monoclinic HfZr2S2Se2Te2 (space group C2, monoclinic), Ti_Zr defect (site 1 of 2), 1 of 6 replaced
functional: PET-OMAD-S (machine-learned potential)
remark: doubtful: it includes the strain energy of another functional's geometry
substitution energy: 0.74 eV

MoVS4 (space group P-6m2), Al substituting for V, 1 in 4
functional: r2SCAN+D3(BJ)
substitution energy: 2.35 eV

HfWCGe (space group R3m), O substituting for C, 1 in 7
functional: PBEsol
substitution energy: -1.01 eV

β-Si3N4, C_N defect (site 1 of 2), 1 of 24 replaced
functional: PBE+D4
remark: doubtful: it includes the strain energy of another functional's geometry
substitution energy: 3.61 eV